{"compound": "monoclinic hafnium oxide", "space_group": "P2₁/c", "system": "nitrogen–strontium defect pair (NO–SrHf), -1 charge state, on the oxygen site with 3 hafnium neighbors between 2.04 and 2.14 Å", "method": "r²SCAN", "Bader charge on a single Hf atom at 2.4 Å from the defect centre [e]": 2.55, "Bader charge on a single O atom at 2.5 Å from the defect centre [e]": -1.28, "Bader charge on a single Hf atom at 2.6 Å from the defect centre [e]": 2.56, "O Bader charge averaged over 2 atoms of the type with the lower signed value among 2 types 2.7 Å from the defect center [e]": -1.31, "net Bader charge of one oxygen atom located 2.7 Å from the center of the defect, for the higher-valued of 2 kinds of site there [e]": -0.96, "⟨q_Bader⟩ over 2 O atoms at 3.0 Å from the defect centre [e]": -1.33}